Simulation summary

When Co on Au's site in Au(SeO3)Cl [P-1] (site 2i at 0.0 0.58 0.19) is calculated with DFT-HSE06, the charge-state transition level (-/0) referenced to the VBM is 1.97 eV and the charge-state transition level (-/0) under the CBM is 0.79 eV.

We ran r2SCAN with HSE06 band edges on oxygen-site chlorine in Sr2V2O7 [C2/m] (2c lattice site at (0, 0, 0.5) in reduced coordinates) (remark: further charges may be stable) and found that its charge-state transition level (0/+) referenced to the VBM is 3.61 eV and its charge-state transition level (0/+) under the CBM is 1.28 eV.